Computed values

An O atom (bonded to 1 In, 1 Ga and 2 Zn; 3.06 Å from the defect) at interstitial H (charge -1; as H on metal; nearest metals Zn at 1.8 Å, In at 2.0 Å, In at 2.4 Å, Ga at 2.7 Å and Ga at 2.7 Å) in a-InGaZnO4 (cooling rate 3 K/ps) was studied in r²SCAN (remark: such values missed their lab check; a learned potential made the glass; usually not the lowest form at this charge), where its oxygen-17 quadrupolar coupling C_Q equals -2.48 MHz and its quadrupole asymmetry parameter η equals 0.75.